Calculated properties

Q: What does DFT (r2SCAN) give for a Sb-for-Te substitution (Sb_{Te}) (site 3 of 3) in a sheet of HfZr2Se3Te3 (1 in 9)?
A: The lattice constant a is 3.852 angstrom, the unit-cell parameter b is 20.29 angstrom, the vertical height h between the lowest and highest atoms is 3.748 angstrom, the ⟨d⟩ from the doped site to its 3 NNs is 2.891 angstrom and the ΔA_atom/A_atom is -1.046 %.

Q: What does DFT (r2SCAN) give for a W-for-Mo substitution (W_{Mo}) (site 1 of 2) in Zn3Mo2O9 (space group P2_1/m) (1 in 4)?
A: The lattice constant a is 7.759 angstrom, the unit-cell parameter b is 7.110 angstrom, the c-axis lattice parameter is 8.359 angstrom, the ⟨d⟩ from the doped site to its 4 NNs is 1.776 angstrom and the lattice volume change on a per-atom basis is 0.095 %.

Task: estimate the DFT (r2SCAN) result for a Sb-for-Se substitution (Sb_{Se}) (next to 4 Hg) in ordered Mg0.6Hg0.4Se (space group I-4m2) (1 in 25).
Answer: lattice constant a 4.276 angstrom, c-axis lattice parameter 30.36 angstrom, ⟨d⟩ from the doped site to its 4 NNs 2.703 angstrom and lattice volume change on a per-atom basis 0.696 %

Q: What does DFT (r2SCAN) give for ordered Ge0.75Si0.25 (space group P2_1/m)?
A: The lattice constant a is 6.524 angstrom, the unit-cell parameter b is 3.952 angstrom and the c-axis lattice parameter is 6.835 angstrom.

Q: What does DFT (r2SCAN) give for Nb2AuC (space group R3m)?
A: The lattice constant a is 3.150 angstrom, the c-axis lattice parameter is 20.89 angstrom, the ρ_calc is 10.96 g/cm³, the mean nearest-neighbour distance is 2.357 angstrom and the smallest interatomic separation is 2.172 angstrom.

Q: What does DFT (r2SCAN) give for V5Cr (space group P63/mmc)?
A: The lattice constant a is 4.953 angstrom and the c-axis lattice parameter is 7.511 angstrom.

Task: estimate the DFT (r2SCAN) result for an As-for-Cr substitution (As_{Cr}) in C15 NbCr2 (space group Fd-3m) (1 in 16).
Answer: lattice constant a 6.907 angstrom, ⟨d⟩ from the doped site to its 6 NNs 2.514 angstrom and lattice volume change on a per-atom basis 0.395 %

Task: estimate the DFT-PBEsol result for SrCuMnSe3 (space group P2_1/m).
Answer: lattice constant a 7.781 angstrom, unit-cell parameter b 3.912 angstrom, c-axis lattice parameter 8.731 angstrom, ρ_calc 5.791 g/cm³, mean nearest-neighbour distance 2.559 angstrom and β angle of the conventional unit cell 107.1 °